Calculated properties

Pb2HfTiO6 (P4mm) by GW (G0W0@PBE) -> calculated Eg 3.59 eV
Fe4Co3Pd intermetallic (P4/mmm) by PET-OMat-S (machine-learned potential) -> bulk modulus 170 GPa
tin zinc sulfide SnZnS2 (P-6m2) by DFT-LDA (remark: doubtful: it includes the strain energy of another functional's geometry) -> formation energy per atom -0.46 eV/atom
tin silicide SnSi2 (P6/mmm) by DFT (PBE) -> density of states within about 0.2 eV of the Fermi energy 0.549 states/eV per atom, mean Fermi velocity ⟨vF⟩ 9.640 10⁵ m/s
La4 Ni1 O1 S6 (P6_3mc) by PET-OMat-S (machine-learned potential) -> volume per atom 21.9 Å³/atom
Ge1 N4 Si1 Zn2 (Pc), (010) in-plane biaxial strain of +3% by HSE06@PBE -> calculated smallest direct gap 3.690 eV
Ge1 O6 Ti2 (C2) by r2SCAN meta-GGA (remark: doubtful) -> average electron effective mass 1.92 m_e
C (Fd-3m), -2% uniaxial strain along [001] by GW (G0W0@PBEsol) -> calculated Eg 4.87 eV; vs lab value: unstrained C (diamond, Fd-3m): band gap = 5.4 eV (298 K)